| crystal | space group | method | result |
|---|---|---|---|
| ordered Cs<sub>0.5</sub>K<sub>0.5</sub>AlSi | P4mm | DFT-r2SCAN | mass per unit volume 2.76 g cm⁻³; energy relative to competing phases 8 meV/atom; E<sub>coh</sub> 3.14 eV/atom; electronic density of states at the Fermi level N(E<sub>F</sub>) 0.16 per eV per atom |
| ordered Ga<sub>0.5</sub>Al<sub>0.5</sub>Sb | R3m | DFT-r2SCAN | mass per unit volume 4.84 g cm⁻³; energy relative to competing phases 2 meV/atom; E<sub>coh</sub> 3.13 eV/atom |